Calculated properties

* B hopping along Si⁰-Si¹⁺-O at a Si(001)/SiO2 interface, model B (entry 66: Si-Si 2.44 Å, Si-O-Si 167°) with charge +1: r2SCAN (CP2K, relaxed, arrangements: 3, mesh: 1, test path: True) diffusion barrier 1.12 eV
* O migration along the O–Si⁴⁺–O path at the Si(110)/SiO2 interface (model B, around site 23, Si–O–Si angles 139° and 128°): HSE06 (VASP, on relaxed structures, cutoff ev: 600, fock grid: Normal) diffusion barrier 1.75 eV
* Si hopping along O-Si⁴⁺-O at a Si(001)/SiO2 interface, model A (around 17: Si-O-Si 142° and 165°) at -0.3% strain: r2SCAN (VASP, on a learned potential's structure) diffusion barrier 0.35 eV